DFT results

The recoil ejection of H from the surface of α-cristobalite SiO$_2$(101) with 4.9 F per nm², after adding 0.6 HF per nm² (kick along the outward normal to the H atom, which has 1 H-O bond to the surface and is outermost, 1.63 nm² cell at 0 K) was studied in r²SCAN molecular dynamics (remark: not checked against measurements), where its outward kinetic energy left to the H once it has escaped (estimated after a recoil of 6.58 eV) equals 0.22 eV and its outward kinetic energy left to the H once it has escaped (estimated after a recoil of 8.097 eV) equals 1.96 eV.